DFT results

BaFeF4 (Cmc2_1)
functional: PBEsol+DMFT at 600 K
fraction of states at the poorer edge of the gap from a single magnetic species in dynamical mean-field theory: 92 %

Ca2VO3 (P-3m1)
functional: r2SCAN+DMFT at 600 K
fraction of states at the poorer edge of the gap from a single magnetic species in dynamical mean-field theory: 76 %

sigma-nickel(II) pyrophosphate (P2_1/c)
functional: r2SCAN+DMFT at 600 K
fraction of states at the poorer edge of the gap from a single magnetic species in dynamical mean-field theory: 56 %

Gd2NiO4 (I4/mmm)
functional: r2SCAN+DMFT at 600 K
fraction of states at the poorer edge of the gap from a single magnetic species in dynamical mean-field theory: 0.00 %

Sc3VO6 (Ia-3), double counting: following, bands: r2scan, kelvin: 600
functional: r2SCAN+DMFT at 600 K
fraction of states at the poorer edge of the gap from a single magnetic species in dynamical mean-field theory: 86 %

LiFe2F6 (P4_2nm)
functional: PBEsol+DMFT at 600 K
fraction of states at the poorer edge of the gap from a single magnetic species in dynamical mean-field theory: 93 %

double perovskite Ca2FeWO6
functional: PBEsol+DMFT at 600 K
fraction of states at the poorer edge of the gap from a single magnetic species in dynamical mean-field theory: 6 %

Zn2VO4 (Imma)
functional: PBEsol+DMFT at 600 K
fraction of states at the poorer edge of the gap from a single magnetic species in dynamical mean-field theory: 0.00 %